First-principles data

Formula & Space group & observed & Theory & Modulus of rigidity (G) [GPa] & Elastic modulus (E) [GPa] \\
\hline
BeCdZn2P4 (beryllium cadmium zinc phosphide) & P21, monoclinic & - & r²SCAN & 47 & 117 \\
orthorhombic nickel monosilicide & Pnma, orthorhombic & NiSi (Pnma): Young's modulus 132 GPa (average in polycrystalline thin film) & GGA-PBEsol & 89 & 229 \\
Ti3V2O11 (titanium vanadium oxide) & C2/c, monoclinic & - & r²SCAN+U & 93 & 237 \\
Ta8MoGa2Ge (tantalum molybdenum gallium germanide) & Cccm, orthorhombic & - & r²SCAN & 62 & 169 \\